Simulation summary

Formula & Symmetry & System & Theory & Lowest zone-centre optic mode frequency (negative when imaginary) [cm⁻¹] \\
\hline
Si5C & P3m1, No. 156 & -0.8% biaxial strain parallel to (0001) & HSE06 & 107.5 \\
CdSn2Pb3Te6 & C2/m, No. 12 & - & MACE-MPA-0 (machine-learned potential) & 21.91 \\
Zn4CdSe4Te & R3m, No. 160 & +1.6% biaxial strain parallel to (11-20) & PBEsol & 25.96 \\
Al3Au4 & I4/mmm, No. 139 & +3.6% [110]/[001] shear strain & PBEsol & 41.28 \\